## aqueous [Ge(C3H4O3)(OH)3]⁻, trigonal bipyramidal, singlet, ligand bound by 1 alcohol O and 1 carboxyl O; ligand, in any protonation state: L-lactate
B3LYP-D4/C-PCM with 12 explicit outer waters results
mean interatomic distance from Ge to the ligand's alcoholic O: 1.823 Å
average distance from germanium to the coordinated carboxyl oxygen: 2.027 Å
average Ge–O(hydroxide) bond length: 1.818 Å
number of solute–H···OH₂ hydrogen bonds to the outer waters: 3
number of HOH···solute hydrogen bonds from the outer waters: 7